Computed values

CdGaPS (space group Pmn21) by a calculation of effective masses (r2SCAN on HSE06's structure, without spin-orbit coupling) → hole mass in the lightest direction 0.19 mₑ, hole mass in the heaviest direction 4.61 mₑ, holes' distance to the next band at their edge 0.10 eV, electrons' least distance to the next band, among the states near their edge 0.74 eV, holes' least distance to the next band, among the states near their edge 0.02 eV, mean mass of the heavier carrier in r2SCAN 0.42 mₑ
strontium orthogermanate (Sr2GeO4) (space group I4/mmm) by a calculation of effective masses (r2SCAN on HSE06's structure, without spin-orbit coupling) → hole mass in the lightest direction 1.00 mₑ, hole mass in the heaviest direction 2.83 mₑ, holes' distance to the next band at their edge 0.12 eV, electrons' least distance to the next band, among the states near their edge 2.07 eV, holes' least distance to the next band, among the states near their edge 0.04 eV
Ca5Sb2O2 (space group Pbam) by r²SCAN → hole mass in the lightest direction 0.13 mₑ, hole mass in the heaviest direction 1.23 mₑ, density-of-states mass of the holes 0.54 mₑ, holes' distance to the next band at their edge 0.12 eV, holes' least distance to the next band, among the states near their edge 0.05 eV, distance from the holes' edge to the other spin's 0.00 eV
YTeCl (space group Pmmn) by a calculation of effective masses (r2SCAN on HSE06+D3's structure, without spin-orbit coupling) → hole mass in the lightest direction 0.23 mₑ, hole mass in the heaviest direction 7.37 mₑ, holes' distance to the next band at their edge 0.74 eV, electrons' least distance to the next band, among the states near their edge 0.00 eV, holes' least distance to the next band, among the states near their edge 0.65 eV
Ba2HgWO6 (space group Fm-3m) by a calculation of effective masses (r2SCAN on HSE06's structure, without spin-orbit coupling) → hole mass in the lightest direction 0.64 mₑ, hole mass in the heaviest direction 0.64 mₑ, holes' distance to the next band at their edge 0.00 eV, electrons' least distance to the next band, among the states near their edge 0.32 eV, holes' least distance to the next band, among the states near their edge 0.00 eV
InAlO3 (space group P63/mmc) by a calculation of effective masses (r2SCAN on HSE06's structure, without spin-orbit coupling) → hole mass in the lightest direction 1.19 mₑ, hole mass in the heaviest direction 3.05 mₑ, holes' distance to the next band at their edge 0.52 eV, least vertical distance from the electrons' band to the next, near its edge, in r2SCAN 1.46 eV, holes' least distance to the next band, among the states near their edge 0.12 eV
CaMg2As2 (space group P-3m1) by a calculation of effective masses (r2SCAN on HSE06's structure, without spin-orbit coupling) → hole mass in the lightest direction 0.19 mₑ, hole mass in the heaviest direction 1.03 mₑ, holes' distance to the next band at their edge 0.16 eV, electrons' least distance to the next band, among the states near their edge 1.10 eV, holes' least distance to the next band, among the states near their edge 0.08 eV
CuScSe2 (space group P3m1) by a calculation of effective masses (r2SCAN on HSE06+D3's structure, without spin-orbit coupling) → hole mass in the lightest direction 0.50 mₑ, hole mass in the heaviest direction 0.67 mₑ, holes' distance to the next band at their edge 0.00 eV, electrons' least distance to the next band, among the states near their edge 1.35 eV, holes' least distance to the next band, among the states near their edge 0.00 eV, mean mass of the heavier carrier in r2SCAN 0.77 mₑ
KAcO2 (space group R-3m) by a calculation of effective masses (r2SCAN on HSE06's structure, without spin-orbit coupling) → hole mass in the lightest direction 1.49 mₑ, hole mass in the heaviest direction 6.48 mₑ, holes' distance to the next band at their edge 0.11 eV, electrons' least distance to the next band, among the states near their edge 2.64 eV, holes' least distance to the next band, among the states near their edge 0.04 eV
CuGa2Si2As5 (space group C2) by a calculation of effective masses (r2SCAN on HSE06's structure, without spin-orbit coupling) → hole mass in the lightest direction 0.14 mₑ, hole mass in the heaviest direction 1.63 mₑ, holes' distance to the next band at their edge 0.21 eV, electrons' least distance to the next band, among the states near their edge 0.82 eV, holes' least distance to the next band, among the states near their edge 0.16 eV, distance from the electrons' edge to the other spin's 0.00 eV
YInS2 (space group P-3m1) by r²SCAN → hole mass in the lightest direction 0.19 mₑ, hole mass in the heaviest direction 0.63 mₑ, holes' distance to the next band at their edge 1.39 eV, electrons' least distance to the next band, among the states near their edge 1.52 eV, least vertical distance from the holes' band to the next, near its edge, in r2SCAN 1.29 eV
HfSnN2 (space group P4/nmm) by a calculation of effective masses (r2SCAN on HSE06's structure, without spin-orbit coupling) → hole mass in the lightest direction 0.15 mₑ, hole mass in the heaviest direction 1.25 mₑ, holes' distance to the next band at their edge 1.26 eV, electrons' least distance to the next band, among the states near their edge 1.11 eV, holes' least distance to the next band, among the states near their edge 0.91 eV
BiCuSe2 (space group R-3m) by a calculation of effective masses (r2SCAN on HSE06's structure, without spin-orbit coupling) → hole mass in the lightest direction 0.265 mₑ, hole mass in the heaviest direction 0.267 mₑ, holes' distance to the next band at their edge 0.54 eV
HfSnTe4 (space group Cmc21) by a calculation of effective masses (r2SCAN on HSE06+D3's structure, without spin-orbit coupling) → hole mass in the lightest direction 0.25 mₑ, hole mass in the heaviest direction 0.74 mₑ, holes' distance to the next band at their edge 0.61 eV, electrons' least distance to the next band, among the states near their edge 0.00 eV, holes' least distance to the next band, among the states near their edge 0.46 eV
CdZnGe2O6 (space group C2/c) by a calculation of effective masses (r2SCAN on HSE06's structure, without spin-orbit coupling) → hole mass in the lightest direction 2.45 mₑ, hole mass in the heaviest direction 7.78 mₑ, holes' distance to the next band at their edge 0.15 eV, electrons' least distance to the next band, among the states near their edge 3.18 eV, holes' least distance to the next band, among the states near their edge 0.00 eV, distance from the electrons' edge to the other spin's 0.00 eV
Li2MgSiO4 (space group I-4) by a calculation of effective masses (r2SCAN on HSE06's structure, without spin-orbit coupling) → hole mass in the lightest direction 4.67 mₑ, hole mass in the heaviest direction 7.19 mₑ, holes' distance to the next band at their edge 0.45 eV, electrons' least distance to the next band, among the states near their edge 1.58 eV, holes' least distance to the next band, among the states near their edge 0.01 eV